Calculated properties

With transition-state theory on rev-vdW-DF2//r2SCAN+rVV10, we obtain for the etch step (*Si)3SiBr + HBr(g) → (*Si)2SiBr2 + *SiH (HBr breaking the Si-Si back bond) on Si(111) with every top Si atom bearing a single Br (1.15 nm² supercell) (remark: r2SCAN+rVV10 missed its lab check on barriers; a lower path may exist) a log10 of the rate per vacant site in s⁻¹ for barrier crossing from the gas phase, 1 Torr and 25 °C of -59.5, a log10 of the rate per vacant site in s⁻¹ for barrier crossing from the gas phase, 1 Torr and 250 °C of -33.1, a log10 of the rate per vacant site in s⁻¹ for barrier crossing from the gas phase, 1 Torr and 600 °C of -19.0, a log10(k/s⁻¹) from the adsorbed state at 25 °C of -52.8 and a log10(k/s⁻¹) from the adsorbed state at 250 °C of -25.5.